Within DFT-HSE06, tetragonal RhPdCaGe2 (I-4m2) is found to have a volume of 18.1 Å³ per atom. Within DFT-PBEsol, rhombohedral ordered Ge0.1Sn0.9 (R3m) is found to have a volume of 33.7 Å³ per atom. rhombohedral Bi7Sb (R3m) was studied in MACE-MPA-0 (machine-learned potential), where its volume equals 36.5 Å³ per atom. Within DFT (LDA), NbMn4Cd (F-43m) (remark: doubtful) is found to have a volume of 12.5 Å³ per atom. Within HSE12s+SOC, LuZr3Al8 (P3m1) is found to have a volume of 18.0 Å³ per atom. Within HISS, tetragonal Cu4W (I4/m) is found to have a volume of 12.5 Å³ per atom. tetragonal Ga2V2Y (I4/mmm) (at 20 GPa) was studied in DFT (LDA), where its volume equals 14.6 Å³ per atom. monoclinic Cu2GeS3 was studied in PET-MAD-S 1.6 (machine-learned potential), where its volume equals 18.3 Å³ per atom. Na2Li2CaP2 (R-3m) was studied in DFT-r2SCAN, where its volume equals 19.5 Å³ per atom. monoclinic AlGa2InSb4 (C2/m) was studied in DFT-r2SCAN, where its volume equals 25.0 Å³ per atom. Within DFT-PBEsol, tetragonal Pb2Ga2KCs (P4mm) is found to have a volume of 34.0 Å³ per atom. tetragonal Au2RhZr (P4/mmm) was studied in DFT (LDA), where its volume equals 16.5 Å³ per atom.